r2SCAN gives intermetallic Hf3Mn2Co7 in R-3m, rhombohedral a 5d-projected local density of states at the Fermi level per eV per hafnium atom of 0.63, a 3d-projected local density of states at the Fermi level per eV per manganese atom of 0.38 and a 3d-projected local density of states at the Fermi level per eV per cobalt atom of 0.84.
r2SCAN gives intermetallic Sc6Co2Al in Immm, orthorhombic a 3d-projected local density of states at the Fermi level per eV per scandium atom of 0.87, a 3d-projected local density of states at the Fermi level per eV per cobalt atom of 0.47 and a 3p-projected local density of states at the Fermi level per eV per aluminum atom of 0.25.
r2SCAN predicts that Li9Ge4 in Cmcm has a 4s-projected local density of states at the Fermi level per eV per germanium atom of 0.020 and a 4p-projected local density of states at the Fermi level per eV per germanium atom of 0.50.
r2SCAN predicts that A15 trimolybdenum silicide has a 4d-projected local density of states at the Fermi level per eV per molybdenum atom of 0.51 and a 3p-projected local density of states at the Fermi level per eV per silicon atom of 0.11.
r2SCAN gives intermetallic Pd3Cu2Au3 in Pmmm, orthorhombic a 4d-projected local density of states at the Fermi level per eV per palladium atom of 0.42, a 3d-projected local density of states at the Fermi level per eV per copper atom of 0.15 and a 5d-projected local density of states at the Fermi level per eV per gold atom of 0.10.
r2SCAN predicts that SrAu2Zn9 in I41/amd has a 4d-projected local density of states at the Fermi level per eV per strontium atom of 0.83, a 5d-projected local density of states at the Fermi level per eV per gold atom of 0.060 and a 3d-projected local density of states at the Fermi level per eV per zinc atom of 0.006.
r2SCAN predicts that CaY3Au2 in Pmc21 has a 3d-projected local density of states at the Fermi level per eV per calcium atom of 0.67, a 4d-projected local density of states at the Fermi level per eV per yttrium atom of 1.02 and a 5d-projected local density of states at the Fermi level per eV per gold atom of 0.058.
r2SCAN gives Ni6Zn2Ge (nickel zinc germanide) in P-62m, hexagonal a 3d-projected local density of states at the Fermi level per eV per nickel atom of 0.85, a 3d-projected local density of states at the Fermi level per eV per zinc atom of 0.016, a 4s-projected local density of states at the Fermi level per eV per germanium atom of 0.10 and a 4p-projected local density of states at the Fermi level per eV per germanium atom of 0.26.
r2SCAN gives hcp nickel a 3d-projected local density of states at the Fermi level per eV per nickel atom of 1.45.
r2SCAN gives BaIr6In12 in R-3m a 5d-projected local density of states at the Fermi level per eV per barium atom of 0.30, a 5d-projected local density of states at the Fermi level per eV per iridium atom of 0.36, a 5s-projected local density of states at the Fermi level per eV per indium atom of 0.047 and a 5p-projected local density of states at the Fermi level per eV per indium atom of 0.25.
r2SCAN predicts that La3Ir3Si2 in Pnma has a 5d-projected local density of states at the Fermi level per eV per lanthanum atom of 0.77, a 4f-projected local density of states at the Fermi level per eV per lanthanum atom of 0.080, a 5d-projected local density of states at the Fermi level per eV per iridium atom of 0.36 and a 3p-projected local density of states at the Fermi level per eV per silicon atom of 0.35.
r2SCAN predicts that intermetallic YCoAg in Cmcm, orthorhombic has a 4d-projected local density of states at the Fermi level per eV per yttrium atom of 0.65, a 3d-projected local density of states at the Fermi level per eV per cobalt atom of 0.57 and a 4d-projected local density of states at the Fermi level per eV per silver atom of 0.028.